Computed values

GAM gives the (10-10) GaCu2PdSc4 surface (R-3m, No. 166) (5.3 Å film) a density of states within about 0.2 eV of the Fermi level of 1.087 states/eV per atom.

DFT (r2SCAN) predicts that a sheet of Hf2TiSe4Te2 (remark: doubtful) has a density of states within about 0.4 eV of the Fermi level of 0.253 states/eV per atom.